Calculated properties

compound; symmetry; theory; result
CuIn2AsSe2; I-4m2; r²SCAN+rVV10; "imaginary part of the interband dielectric function at 3 eV 5.9; imaginary part of the interband dielectric function at 5 eV 11"
Y4CO2N; I4/mmm; DFT (r2SCAN); "imaginary part of the interband dielectric function at 0.5 eV 4.3; imaginary part of the interband dielectric function at 0.75 eV 4.0; imaginary part of the interband dielectric function at 1 eV 5.0; imaginary part of the interband dielectric function at 1.25 eV 3.8; imaginary part of the interband dielectric function at 1.5 eV 3.4; imaginary part of the interband dielectric function at 2 eV 5.2"